Q: What does r2SCAN meta-GGA give for a Ga atom (bonded to 4 O; 3.86 Å from the defect) at an O vacancy (charge 0; the missing O was bonded to 1 In, 1 Ga and 1 Zn; nearest metals In at 1.5 Å, Zn at 1.7 Å, Ga at 2.7 Å, Zn at 2.9 Å and Zn at 3.5 Å) in a-InGaZnO4 at a low density of 4.75 g/cm³ (remark: not checked against measurements; a learned potential made the glass; includes a lasting rearrangement of the glass; with the core hole its sign may differ)?
A: The initial-state Ga 1s core-level shift (CLS) from the mean Ga binding energy in the defect-free film is -0.38 eV and the Ga 1s BE shift (initial state only, same atom, defective minus pristine) is -0.17 eV.